First-principles data

(100)-oriented Na4Ge2Se5 surface in P-1, triclinic, outermost layer half a layer of Na, subsurface Se and Na / r2SCAN+rVV10 / occupied surface-state level above the bulk VBM: 0.20 eV / direction-averaged surface stress (tensile positive): 0.0 N/m
(001)-oriented Sm2Ta2O7Cl2 surface in C2/m, monoclinic, outermost layer O, subsurface SmO2 / r2SCAN / surface relaxation Δz of the outer O atoms (relative to the slab center, outward positive): 0.16 angstrom
Na2Zr(OH)6 in P-3, trigonal / r2SCAN+rVV10 / layer strain upon isolation from the bulk: 0.0 % / stacking period per layer in the parent crystal: 4.68 angstrom / d_min (interlayer, atom to atom): 1.98 angstrom
B2 FeCo in Pm-3m, cubic, Ti at infinite dilution / r2SCAN (remark: it replaces Fe; with a chemical potential of -0.43 eV for the replaced atom) / heat of solution with respect to the pure elemental solute: -0.63 eV